First-principles data

Within r2SCAN+rVV10, the band of the umbrella of CH3 bonded to N (one mode per cell) at the reacting site after the step O-H* + (O)2Hf(NEtMe)2* → (O)3Hf(NEtMe)* + HNEtMe (earlier: Hf(NEtMe)4 binds at O-H and loses NEtMe as HNEtMe, then the grafted group loses NEtMe as HNEtMe to another O-H) on OH-terminated amorphous SiO2 (4.1 OH nm⁻²) (1.5 nm² cell) (remark: such values missed their lab check in r2SCAN+rVV10; one small patch, and a learned potential made the glass; the product may have lower forms) is found to have a band position (harmonic approximation) of 1441 1/cm.